Simulation summary

harmonic transition-state theory on RPBE//rev-vdW-DF2 gives C–H bond cleavage in adsorbed 1,3-cyclohexadiene to give cyclo[CH₂CHCHCHCHCH]* and H* on Mo(111) (chd: 1,3-cyclohexadiene) a log10 k_f(200 °C) in s⁻¹ of 10.5, a log10 k_f(300 °C) in s⁻¹ of 11.0, a log10 k_f(400 °C) in s⁻¹ of 11.3, a log10(k_rev/s⁻¹) at 300 °C, per site at unit coverages of 7.9 and a log10 of the reaction probability per incident gas molecule at 300 °C of 0.0.
harmonic transition-state theory on optB88-vdW//rev-vdW-DF2 gives the reaction cyclo[CCH(O)CH2CH2CCHCH2CH2]* + O* → cyclo[CCH(O)CH2CH2CCHCH2CH]* + OH* on Ru(0001) (remark: the same calculation in rev-vdW-DF2 missed its lab check on barriers) a lg(k_f/s⁻¹) at 200 °C, site-normalised, unit coverages of -0.5, a lg(k_f/s⁻¹) at 300 °C, site-normalised, unit coverages of 1.9, a lg(k_f/s⁻¹) at 400 °C, site-normalised, unit coverages of 3.6 and a log10(k_rev/s⁻¹) at 300 °C, per site at unit coverages of 4.9.
harmonic transition-state theory on RPBE//rev-vdW-DF2 gives *ScBr₃ → *ScBr₂ + *Br on the Al/Sc-terminated Al₃Sc(111) facet a log10 k_f(200 °C) in s⁻¹ of 4.5, a log10 k_f(300 °C) in s⁻¹ of 5.9, a log10 k_f(400 °C) in s⁻¹ of 6.9, a log10(k_rev/s⁻¹) at 300 °C, per site at unit coverages of 11.4 and a log10 of the reaction probability per incident gas molecule at 300 °C of 0.0.
harmonic transition-state theory on RPBE//rev-vdW-DF2 gives the elementary step Ir(cyclo[C(CH₂)CHCHCHCH])(COD)* → Ir(COD)* + cyclo[C(CH₂)CHCHCHCH]* over Ir(111) (cod: 1,5-cyclooctadiene) a log10 k_f(200 °C) in s⁻¹ of 9.9, a log10 k_f(300 °C) in s⁻¹ of 10.6, a log10 k_f(400 °C) in s⁻¹ of 11.0 and a log10(k_rev/s⁻¹) at 300 °C, per site at unit coverages of 1.9.
harmonic transition-state theory on optB88-vdW//rev-vdW-DF2 gives the reaction CH2CHCH2* → CH2CHCH* + H* on Rh(211) (remark: the same calculation in rev-vdW-DF2 missed its lab check on barriers) a log10 k_f(200 °C) in s⁻¹ of 5.6, a log10 k_f(300 °C) in s⁻¹ of 6.7, a log10 k_f(400 °C) in s⁻¹ of 7.6 and a log10(k_rev/s⁻¹) at 300 °C, per site at unit coverages of 9.2.